DFT results

Mg3Y3Au2Al [P-62m] by hybrid DFT (HSE06) => average DOS within approximately ±0.4 eV of the Fermi level 0.501 states/eV per atom
Ti5Co3 [P4/mmm], manganese atom occupying a titanium lattice site (MnTi) (site 1 of 3), 1 in 20 by DFT (r2SCAN) (remark: doubtful) => average DOS within approximately ±0.4 eV of the Fermi level 0.741 states/eV per atom, spin polarization around the Fermi energy 16.63 %, cell spin magnetic moment 11.09 Bohr magnetons, max. atomic spin moment ms 3.609 Bohr magnetons
MoAl [Fd-3m], zinc atom occupying an aluminum lattice site (ZnAl), 1 in 16 by DFT (r2SCAN) => average DOS within approximately ±0.4 eV of the Fermi level 0.371 states/eV per atom
HfTiS2Se2 [P2/m] by DFT (LDA) => average DOS within approximately ±0.4 eV of the Fermi level 0.234 states/eV per atom
TiNb8 [I4/mmm] by hybrid DFT (HSE06) => average DOS within approximately ±0.4 eV of the Fermi level 1.188 states/eV per atom
MgY2Pd3Al4 [P-4m2], neutral Al vacancy (site 1 of 3), 30-atom cell by hybrid DFT (HSE06) => average DOS within approximately ±0.4 eV of the Fermi level 0.449 states/eV per atom
Nb6PtAl [Pm-3], germanium atom occupying an aluminum lattice site (GeAl), 1 in 4 by OFR2 => average DOS within approximately ±0.4 eV of the Fermi level 1.166 states/eV per atom
MoCr2 [Fd-3m], neutral molybdenum-on-chromium antisite defect (MoCr), 24-atom cell by optB86b-vdW => average DOS within approximately ±0.4 eV of the Fermi level 1.307 states/eV per atom
Li5Tl2 [R-3m], cadmium atom occupying a thallium lattice site (CdTl), 1 in 8 by WC => average DOS within approximately ±0.4 eV of the Fermi level 0.355 states/eV per atom
HfTa2WC4 [R3m], Zr substituting for Ta (site 3 of 4), 25% Zr by TPSS => average DOS within approximately ±0.4 eV of the Fermi level 0.300 states/eV per atom
U2SbN2 [I4/mmm] by SOGGA => average DOS within approximately ±0.4 eV of the Fermi level 1.538 states/eV per atom, spin polarization around the Fermi energy 81.08 %, max. atomic spin moment ms 1.477 Bohr magnetons
B2 CoAl [Pm-3m] by hybrid DFT (HSE06) => average DOS within approximately ±0.4 eV of the Fermi level 0.246 states/eV per atom